Compound, Symmetry, Functional, Formation energy [eV per atom]
ScPdPtZn, "F-43m, cubic", MS1, -0.90